Calculated properties

With r2SCAN meta-GGA, we obtain for Sr2PtAmO6 (P21/c) a field gradient Vzz (Sr) of -4.51 ×10²¹ V/m², a field gradient's asymmetry (Sr) of 0.40, a quadrupole coupling size (Sr) of 33.3 MHz and a highest NQR line (Sr) of 5.47 MHz.